Task: estimate the DFT-PBEsol result for AlO3Y (C2/m) (remark: doubtful).
Answer: hole mass (harmonic mean over directions) 1.348 m_e

Task: estimate the DFT-PBE result for ScNbO4 (P-4m2).
Answer: hole mass (harmonic mean over directions) 1.429 m_e